Simulation summary

## cubic BPd3Yb in Pm-3m
r2SCAN results
reflection dip wavelength λ_dip: 720 nm
reflectivity at the dip: 36 %

## monoclinic Cl8Fe2Rb in C2/m
r2SCAN results
T_ord (mean field): 203 K
bandwidth of the spin-wave dispersion: 43 meV
maximum magnon propagation speed: 9.0 km s⁻¹